Simulation summary

| formula | system | functional | remark | net atomic charge on the attacked Mg (Bader) [e] | QTAIM charge of the leaving O atom [e] | Bader effective charge of the O atom originating from the molecule [e] | Bader charge q(H) of the transferred atom [e] |
|---|---|---|---|---|---|---|---|
| MgSiO₃ glass | reaction Mg-O + H2O → Mg-OH + H-O of one molecule with one Mg-O bond, at one 3.04 Å bond picked as typical, with the attacked Mg bonded to 5 O, and the leaving O to 2 Si at angles of 77° and 149° to the bond, in the product | r²SCAN+rVV10 | a learned potential made the glass; other bonds change too; the attacked bond doesn't fully break | 1.71 | -1.54 | -1.44 | 0.68 |